## GdCo4ZnSi3 in I4mm
r²SCAN results
density: 7.75 g/cm³
cohesive energy: 4.75 eV/atom
states at Fermi level: 0.315 per eV per atom